Calculated properties

1. Zn contact to CdTe (110): r2SCAN energy per unit interface area 0.407 J m⁻²
2. CaSi on InAlP2(110): r2SCAN energy per unit interface area -0.129 J m⁻²
3. Ti<sub>2</sub>AlN contact to Cd<sub>2</sub>SeTe (001): r2SCAN energy per unit interface area -0.812 J m⁻²
4. Y<sub>3</sub>Si<sub>5</sub> contact to Si (001), with As segregated at the interface: r2SCAN energy per unit interface area 0.899 J m⁻²
5. Ni<sub>2</sub>Si contact to InP (001): r2SCAN energy per unit interface area 1.15 J m⁻²
6. TiSi2 on GaP(110): r2SCAN energy per unit interface area 1.38 J m⁻²
7. Ni<sub>2</sub>Si contact to InGaAs<sub>2</sub> (001): r2SCAN energy per unit interface area 1.45 J m⁻²
8. Ni<sub>2</sub>Si contact to CdZnTe<sub>2</sub> (110): r2SCAN energy per unit interface area 1.41 J m⁻²
9. V<sub>3</sub>Si contact to Cd<sub>2</sub>SeTe (001): r2SCAN energy per unit interface area 0.982 J m⁻²
10. ZrGe<sub>2</sub> contact to AlP (001): r2SCAN energy per unit interface area 0.511 J m⁻²
11. K contact to CdS (0001): r2SCAN energy per unit interface area -2.07 J m⁻²
12. Ru contact to Ga<sub>2</sub>AsP (001): r2SCAN energy per unit interface area 1.36 J m⁻²
13. VGe<sub>2</sub> contact to Ge (110): r2SCAN energy per unit interface area 0.906 J m⁻²
14. ZrSi contact to GaP (001): r2SCAN energy per unit interface area 0.835 J m⁻²
15. Mg contact to InP (001): r2SCAN energy per unit interface area -0.357 J m⁻²
16. Pt2Si on InP(110): r2SCAN energy per unit interface area 0.650 J m⁻²
17. RhSi on BAs(001): r2SCAN energy per unit interface area 1.26 J m⁻²
18. Y<sub>3</sub>Si<sub>5</sub> contact to Ga<sub>2</sub>AsSb (001): r2SCAN energy per unit interface area 0.580 J m⁻²
19. Er3Si5 on Ge(001): r2SCAN energy per unit interface area 0.113 J m⁻²
20. Cd on AlGaAs2(110): r2SCAN energy per unit interface area 0.642 J m⁻²
21. Zr2Si on Si(110): r2SCAN energy per unit interface area 0.820 J m⁻²
22. YAs contact to In<sub>2</sub>AsP (001): r2SCAN energy per unit interface area 0.806 J m⁻²
23. Mg contact to GaP (110): r2SCAN energy per unit interface area 0.0525 J m⁻²
24. Sc<sub>5</sub>Si<sub>3</sub> contact to Ge (110): r2SCAN energy per unit interface area -0.589 J m⁻²
25. LaSi<sub>2</sub> contact to Ga<sub>2</sub>AsP (001): r2SCAN energy per unit interface area 0.145 J m⁻²
26. CaSi contact to Si (111): r2SCAN energy per unit interface area 0.702 J m⁻²
27. Ti on AlSb(001): r2SCAN energy per unit interface area 0.115 J m⁻²
28. Na on CdSe(0001): r2SCAN energy per unit interface area -2.69 J m⁻²
29. Pt on CdTe(001): r2SCAN energy per unit interface area 0.448 J m⁻²
30. YAs contact to ZnTe (110): r2SCAN energy per unit interface area 0.256 J m⁻²
31. Mo contact to GaSb (001): r2SCAN energy per unit interface area 1.24 J m⁻²
32. NbSi<sub>2</sub> contact to ZnTe (001): r2SCAN energy per unit interface area 1.37 J m⁻²